Zn2PbSeS3 (Cm) by PBEsol (remark: without LO-TO splitting) => highest-frequency Γ mode without LO–TO splitting 312 cm-1
CuGaCl4 (I-4) by PBEsol (remark: without LO-TO splitting) => highest-frequency Γ mode without LO–TO splitting 351 cm-1
NiCuTe (P4/nmm) by MACE-MPA-0 (machine-learned potential) (remark: without LO-TO splitting) => highest-frequency Γ mode without LO–TO splitting 154 cm-1
Li2CdPbO4 (I-42m) by PBEsol (remark: without LO-TO splitting) => highest-frequency Γ mode without LO–TO splitting 537 cm-1
CoPtCu10 (C2/m), at 1.5 GPa by PBEsol (remark: without LO-TO splitting) => highest-frequency Γ mode without LO–TO splitting 272 cm-1
RuAg (Pm-3m) by HSE06 (remark: without LO-TO splitting) => highest-frequency Γ mode without LO–TO splitting 226 cm-1
Ti2Mg (I4/mmm) by LDA+SOC (remark: without LO-TO splitting) => highest-frequency Γ mode without LO–TO splitting 289 cm-1
Ta3Ga (P4/mmm) by GAM (remark: without LO-TO splitting) => highest-frequency Γ mode without LO–TO splitting 225 cm-1
sodium zinc arsenate (I-4), uniaxial strain ε = +1% along [100] by r2SCAN (remark: without LO-TO splitting) => highest-frequency Γ mode without LO–TO splitting 838 cm-1
Sc2LaCu (P4mm) by HSE06 (remark: without LO-TO splitting) => highest-frequency Γ mode without LO–TO splitting 212 cm-1
Mo2Ni (I4/mcm) by vdW-DF (remark: without LO-TO splitting) => highest-frequency Γ mode without LO–TO splitting 312 cm-1
ordered Hf0.2Zr0.8 (Immm), (010) biaxial strain, ε∥ = +2%, ε⊥ = 0 by PET-MAD-S 1.6 (machine-learned potential) (remark: without LO-TO splitting) => highest-frequency Γ mode without LO–TO splitting 167 cm-1
Mg2Cu3Si (R-3m) by HSE06 (remark: without LO-TO splitting) => highest-frequency Γ mode without LO–TO splitting 368 cm-1
Ta2W2MoN5 (P3m1) by PBEsol (remark: without LO-TO splitting) => highest-frequency Γ mode without LO–TO splitting 572 cm-1
Pb2ZnI6 (P-31m) by PET-OMAD-S+D3(BJ) (machine-learned potential) (remark: without LO-TO splitting) => highest-frequency Γ mode without LO–TO splitting 130 cm-1
In6NP5 (Pmm2) by PET-OMat-S (machine-learned potential) (remark: without LO-TO splitting) => highest-frequency Γ mode without LO–TO splitting 467 cm-1